## CoNi6Cu (space group P4/mmm)
r2SCAN results
crystal density: 9.25 g/cc
ΔE vs. competing phases: 23 meV atom⁻¹
cohesive energy (E_coh): 4.55 eV/atom
DOS at the Fermi level: 0.94 per eV per atom

## ordered ZnSe0.75S0.25 (space group P-43m)
r2SCAN results
crystal density: 5.02 g/cc
ΔE vs. competing phases: 7 meV atom⁻¹
cohesive energy (E_coh): 2.93 eV/atom

## AsLiO5Pt (space group P-1)
r2SCAN results
crystal density: 6.70 g/cc
ΔE vs. competing phases: 64 meV atom⁻¹
cohesive energy (E_coh): 4.28 eV/atom

## LaO3Sc (space group Imma)
r2SCAN results
crystal density: 5.79 g/cc
ΔE vs. competing phases: 16 meV atom⁻¹
cohesive energy (E_coh): 7.11 eV/atom
experiment: LaO3Sc (perovskite, Pnma): density 5.786 g/cm³ (from unit-cell volume)

## AgCu2In3Mg8 (space group P4/mmm)
r2SCAN results
crystal density: 4.62 g/cc
cohesive energy (E_coh): 2.35 eV/atom
DOS at the Fermi level: 0.339 per eV per atom

## B5BeTi3 (space group Cmcm)
r2SCAN results
crystal density: 4.30 g/cc
ΔE vs. competing phases: 23 meV atom⁻¹
cohesive energy (E_coh): 6.37 eV/atom
DOS at the Fermi level: 0.22 per eV per atom

## In2N21P12 (space group C2/m)
r2SCAN results
crystal density: 3.37 g/cc
ΔE vs. competing phases: -4 meV atom⁻¹
cohesive energy (E_coh): 4.63 eV/atom

## GaLiPd2 (space group P4/mmm)
r2SCAN results
crystal density: 8.84 g/cc
ΔE vs. competing phases: 27 meV atom⁻¹
cohesive energy (E_coh): 3.83 eV/atom
DOS at the Fermi level: 0.20 per eV per atom

## Ge2N10Sc7 (space group P-3m1)
r2SCAN results
crystal density: 4.55 g/cc
ΔE vs. competing phases: 124 meV atom⁻¹
cohesive energy (E_coh): 5.93 eV/atom
DOS at the Fermi level: 0.25 per eV per atom

## Sb2TeSeS (space group R3m)
r2SCAN+rVV10 results
crystal density: 5.72 g/cc
cohesive energy (E_coh): 3.00 eV/atom

## ordered AgIn0.5Al0.5Se2 (space group I-4)
r2SCAN results
crystal density: 5.32 g/cc
cohesive energy (E_coh): 3.37 eV/atom

## AsO4Sb (space group P-1)
r2SCAN+rVV10 results
crystal density: 5.01 g/cc
cohesive energy (E_coh): 4.27 eV/atom

## MoN4ReTa4 (space group P4/mmm)
r2SCAN results
crystal density: 15.20 g/cc
ΔE vs. competing phases: 71 meV atom⁻¹
cohesive energy (E_coh): 7.43 eV/atom
DOS at the Fermi level: 0.23 per eV per atom

## CaGa2Al2Ti5N10 (space group P3m1)
r2SCAN results
crystal density: 4.88 g/cc
ΔE vs. competing phases: 45 meV atom⁻¹
cohesive energy (E_coh): 5.83 eV/atom
DOS at the Fermi level: 0.25 per eV per atom

## BeCo3Si4 (space group C2/m)
r2SCAN results
crystal density: 5.38 g/cc
ΔE vs. competing phases: 46 meV atom⁻¹
cohesive energy (E_coh): 4.95 eV/atom
DOS at the Fermi level: 0.44 per eV per atom

## GeNi2O6Pt (space group R3)
r2SCAN+U results
crystal density: 8.03 g/cc
ΔE vs. competing phases: 92 meV atom⁻¹

## FeMnO3 (space group P2_1)
r2SCAN+U results
crystal density: 4.90 g/cc
ΔE vs. competing phases: 55 meV atom⁻¹
experiment: FeMnO3 (bixbyite, Ia-3): density 4.945 g/cm³

## CaSe2Th (space group R-3m)
r2SCAN results
crystal density: 6.91 g/cc
ΔE vs. competing phases: 81 meV atom⁻¹
cohesive energy (E_coh): 5.21 eV/atom
DOS at the Fermi level: 0.50 per eV per atom

## Ga12Na4P10Zn (space group I-43m)
r2SCAN results
crystal density: 4.02 g/cc
ΔE vs. competing phases: 77 meV atom⁻¹
cohesive energy (E_coh): 3.13 eV/atom

## BaMo2Na2O8 (space group C2/c)
r2SCAN results
crystal density: 4.17 g/cc
cohesive energy (E_coh): 5.38 eV/atom

## CoGaO3 (space group C2/m)
r2SCAN results
crystal density: 6.04 g/cc
ΔE vs. competing phases: 58 meV atom⁻¹
cohesive energy (E_coh): 4.87 eV/atom

## SnGeSi2 (space group I-42d)
r2SCAN results
crystal density: 4.26 g/cc
ΔE vs. competing phases: 99 meV atom⁻¹
cohesive energy (E_coh): 4.02 eV/atom

## Cu3Te4Zn (space group I-42m)
r2SCAN+rVV10 results
crystal density: 6.28 g/cc
ΔE vs. competing phases: 49 meV atom⁻¹
cohesive energy (E_coh): 3.15 eV/atom
DOS at the Fermi level: 0.62 per eV per atom

## half-Heusler ZrNiGe (space group F-43m)
PBEsol results
crystal density: 7.50 g/cc
ΔE vs. competing phases: 19 meV atom⁻¹

## BeRu4Si2Ti (space group I4_1/amd)
r2SCAN results
crystal density: 8.68 g/cc
ΔE vs. competing phases: 5 meV atom⁻¹
cohesive energy (E_coh): 6.13 eV/atom
DOS at the Fermi level: 0.43 per eV per atom

## Au3HfSc2 (space group P2_1/m)
r2SCAN results
crystal density: 11.99 g/cc
ΔE vs. competing phases: 11 meV atom⁻¹
cohesive energy (E_coh): 4.87 eV/atom
DOS at the Fermi level: 0.46 per eV per atom

## ordered PdI1.5Br0.5 (space group P-4)
r2SCAN results
crystal density: 5.72 g/cc
ΔE vs. competing phases: 30 meV atom⁻¹
cohesive energy (E_coh): 2.52 eV/atom

## AsGa2Ge2InLi2 (space group P3m1)
r2SCAN+rVV10 results
crystal density: 5.07 g/cc
ΔE vs. competing phases: 27 meV atom⁻¹

## Ge2Te5 (space group R-3m)
optB86b-vdW results
crystal density: 6.30 g/cc
ΔE vs. competing phases: 34 meV atom⁻¹
DOS at the Fermi level: 0.12 per eV per atom

## FeSb2 (space group Pnnm)
r2SCAN results
crystal density: 7.84 g/cc
ΔE vs. competing phases: 72 meV atom⁻¹
cohesive energy (E_coh): 3.18 eV/atom
DOS at the Fermi level: 0.20 per eV per atom
experiment: density 8.16 g/cm³ (loellingite, 298 K)

## Sc2H2S (space group P-3m1)
r2SCAN results
crystal density: 3.30 g/cc
ΔE vs. competing phases: -29 meV atom⁻¹
DOS at the Fermi level: 0.17 per eV per atom

## NdSbTe4 (space group P4/nmm)
optB86b-vdW results
crystal density: 7.03 g/cc
ΔE vs. competing phases: 31 meV atom⁻¹
DOS at the Fermi level: 0.29 per eV per atom